Formula & Space group & Case & Method & Remark & Result \\
\hline
amorphous Si3N4 with 4.3 F and 4.3 NH per nm² & - & band of the N-H stretch of hydrogen-bonded NH bonded to two Si (2 modes per cell), computational cell 1.2 nm² in area & rev-vdW-DF2 & one small patch, and a learned potential made the glass & mean length of the stretching bonds 1.024 Å \\
A-type La₂O₃ & - & Zr-Sr pair (Zr_La–Sr_La), q = 0 & DFT (r2SCAN) & - & Bader charge of O (mean over 2 atoms 4.0 Å from the defect's centre) -1.42 e; Bader charge of O (one atom 4.1 Å from the defect's centre) -1.43 e; Bader charge of O (one atom 4.7 Å from the defect's centre) -1.45 e; Bader charge of La (mean over 2 atoms 5.1 Å from the defect's centre) 2.08 e; Bader charge of O (one atom 5.2 Å from the defect's centre) -1.37 e \\
3C-SiC (F-43m) with Mg on 1.56% of the Si sites (7.6×10²⁰ cm⁻³) & - & periodic array of neutral dopants, at the undoped r2SCAN lattice, no spin-orbit coupling & LAK on r2SCAN geometries & not checked against measurements; the valence band edge is ill-defined & shift on doping of the lowest level into which the valence band edge splits (majority spin) -0.224 eV; spectral weight of the lowest level into which the valence band edge splits (majority spin) 27 %; shift on doping of the second-lowest level into which the valence band edge splits (majority spin) 0.085 eV; spectral weight of the second-lowest level into which the valence band edge splits (majority spin) 71 % \\
cubic Y₂O₃ & Ia3̄ & interstitial Ni atom (Niᵢ) & r2SCAN with HSE06 band edges & a lower state may be missing; less sure for a partly filled d or f shell; the host's gap may be too narrow & transition level above valence band (+2/+1) 2.75 eV; transition level below conduction band (+2/+1) 2.91 eV; transition level above valence band (+1/0) 3.37 eV; transition level below conduction band (+1/0) 2.29 eV \\